* rutile SnO2 (P42/mnm), Sb on Sn's site next to Zn on Sn's site, charge 0, spin 1/2, about Cs symmetry, nucleus: Sn with 6 O at 1.99 to 2.16 Å, 2.16 Å from the atom with the most spin: PBEsol on HSE06 geometries (remark: the isotropic part lacks core polarization) isotropic ¹¹⁹Sn hyperfine coupling a 157 MHz, axial ¹¹⁹Sn hyperfine coupling b (A∥ = a + 2b) 4.15 MHz
* monoclinic HfO2 (P21/c), Sn on Hf's site next to W on Hf's site, charge 0, spin 1, about C1 symmetry, nucleus: Sn with 7 O at 2.03 to 2.35 Å, part of the defect, 3.41 Å from the atom with the most spin: DFT-HSE06 (remark: the isotropic part lacks core polarization) isotropic ¹¹⁹Sn hyperfine coupling a -407 MHz, axial ¹¹⁹Sn hyperfine coupling b (A∥ = a + 2b) -4.44 MHz